Calculated properties

r2SCAN with HSE06 band edges gives silicon on the antimony site in kyawthuite (BiSbO₄) a transition level above valence band (0/-1) of 1.24 eV and a transition level below conduction band (0/-1) of 3.05 eV.
r2SCAN predicts that manganese on the gallium site next to hydrogen at an interstitial site in hexagonal GaN has a transition level above valence band (+2/+1) of 0.13 eV and a transition level above valence band (+1/0) of 0.92 eV.
r2SCAN+rVV10 with HSE06 band edges predicts that tellurium on the cadmium site in monoclinic Cd₂ZnTe₃ in Cc (4a position with (x, y, z) = (0.0, 0.25, 0.5)) has a transition level above valence band (-1/-2) of 1.42 eV and a transition level below conduction band (-1/-2) of 0.34 eV.
r2SCAN+rVV10 with HSE06 band edges predicts that neodymium on the cadmium site in trigonal Cd₂SeS in P3m1 (1a position with (x, y, z) = (0, 0, 0)) (remark: 4f levels left out) has a transition level above valence band (+1/0) of 1.71 eV and a transition level below conduction band (+1/0) of 0.02 eV.
HSE06 predicts that O vacancy in SrGa2O4 in P21 (site 2a at 0.43 0.17 0.26) (remark: further charges may be stable) has a transition level above valence band (+2/0) of 2.42 eV and a transition level below conduction band (+2/0) of 2.39 eV.
r2SCAN with HSE06 band edges predicts that interstitial H in Mg2SiO4 in Cmc21 has a transition level above valence band (+1/-1) of 4.43 eV and a transition level below conduction band (+1/-1) of 2.31 eV.
r2SCAN+rVV10 with HSE06 band edges gives hydrogen at an interstitial site in triclinic Sn₂(SO₄)₃ in P-1 (remark: further charges may be stable) a transition level above valence band (+1/-1) of 2.67 eV and a transition level below conduction band (+1/-1) of 1.95 eV.
r2SCAN with HSE06 band edges predicts that nickel on the lead site in triclinic Pb₂B₂O₅ in P1 (1a position with (x, y, z) = (0.75, 0.49, 0.17)) has a transition level above valence band (+1/0) of 0.63 eV, a transition level below conduction band (+1/0) of 3.13 eV, a transition level above valence band (0/-1) of 3.01 eV and a transition level below conduction band (0/-1) of 0.75 eV.
r2SCAN predicts that gold at a substitutional site next to tellurium at a substitutional site in Si-I (remark: at or just beyond a band edge in HSE06) has a transition level above valence band (+2/+1) of -0.12 eV.
DD-RSH-CAM gives chlorine on the sulfur site in monoclinic Zn₄(P₂S₆)₃ in C2/m (crystallographic position 8j, x/a = 0.08, y/b = 0.35, z/c = 0.34) (remark: further charges may be stable) a transition level above valence band (+1/-1) of 2.06 eV and a transition level below conduction band (+1/-1) of 1.46 eV.
r2SCAN with HSE06 band edges gives manganese on the magnesium site in rhombohedral Mg₃TeO₆ in R-3 a transition level above valence band (+2/+1) of 1.61 eV, a transition level below conduction band (+2/+1) of 3.48 eV, a transition level above valence band (+1/0) of 2.66 eV and a transition level below conduction band (+1/0) of 2.44 eV.
DD-RSH-CAM gives a vacant arsenic site in orthorhombic Ca₅Ga₂As₆ in Pbam (4h site at (0.02, 0.41, 0.5)) a transition level above valence band (+1/0) of 0.48 eV, a transition level below conduction band (+1/0) of 0.28 eV, a transition level above valence band (0/-1) of 0.52 eV and a transition level below conduction band (0/-1) of 0.24 eV.